Computed values

According to r²SCAN, Sr2CuSi (Amm2) has a plasma energy of 2.28 eV, an rms band velocity at the Fermi level of 3.49 ×10⁵ m/s, a product of electrical resistivity ρ and carrier mean free path λ of 34.3 ×10⁻¹⁶ Ω m², a plasma frequency along the direction where it is lowest of 1.10 eV, an ωp,max of 3.18 eV and a product of resistivity and electron mean free path along the most favourable axis of 18.5 ×10⁻¹⁶ Ω m². According to r²SCAN, Pd5AuP2 (Immm) has an electric field gradient (EFG) Vzz at gold nuclei of 12.7 ×10²¹ V/m², a η of the EFG at Au of 0.01, a magnitude of CQ(Au) of 168 MHz and a highest pure quadrupole resonance frequency of gold of 84.2 MHz. At the r2SCAN with HSE06 band edges level, interstitial H in Ba2BiSbO6 (C2/m) (in the growth that favours it most) shows a defect formation energy with EF halfway between the VBM and CBM of 1.03 eV. According to r2SCAN+SOC, alpha-P2Zn has a Seebeck coefficient at zero doping and T = 900 K of 34 uV/K. According to r²SCAN, SrCu2SiS4 (I-42m) has a square root of the per-axis mean-square displacement (MSD) of Sr at 0 K of 0.047 Å, a square root of the per-axis mean-square displacement (MSD) of Cu at 0 K of 0.058 Å, a square root of the per-axis mean-square displacement (MSD) of Si at 0 K of 0.047 Å and a square root of the per-axis mean-square displacement (MSD) of S at 0 K of 0.053 Å. At the r²SCAN level, IrPt3 (No. 129) shows an electric field gradient (EFG) Vzz at iridium nuclei of -2.76 ×10²¹ V/m², a η of the EFG at Ir of 0.00, a magnitude of CQ(Ir) of 54.4 MHz and a highest pure quadrupole resonance frequency of iridium of 27.2 MHz. According to r²SCAN, the 197Au Mössbauer effect in AuLa3Pd2 (No. 167) has a quadrupolar splitting for Au of -2.44 mm/s, an electric field gradient (EFG) Vzz at gold nuclei of -23.1 ×10²¹ V/m² and a η of the EFG at Au of 0.00. At the r2SCAN+U level, CaCuO4Rh (No. 15) shows a magnitude of CQ(Cu) of 53.4 MHz, a highest pure quadrupole resonance frequency of copper of 27.4 MHz, an electric field gradient (EFG) Vzz at rhodium nuclei of 14.2 ×10²¹ V/m² and a η of the EFG at Rh of 0.79. According to r²SCAN, K2Hg(SeO3)2 (R-3m) has a magnitude of CQ(Hg) of 80.9 MHz and a highest pure quadrupole resonance frequency of mercury of 40.4 MHz. At the r2SCAN with HSE06 band edges level, the ErZn12/zinc oxide (10-10) metal-semiconductor junction (remark: this method failed its lab check; 4f levels left out) shows an n-SBH of -0.17 eV. At the r²SCAN level, MgAg2Au (I-4m2) shows an electric field gradient (EFG) Vzz at gold nuclei of 1.63 ×10²¹ V/m², a η of the EFG at Au of 0.00, a magnitude of CQ(Au) of 21.6 MHz and a highest pure quadrupole resonance frequency of gold of 10.8 MHz. At the r²SCAN level, IrRhZr (No. 194) shows an electric field gradient (EFG) Vzz at iridium nuclei of -8.53 ×10²¹ V/m², a η of the EFG at Ir of 0.00, a magnitude of CQ(Ir) of 168 MHz and a highest pure quadrupole resonance frequency of iridium of 84.2 MHz.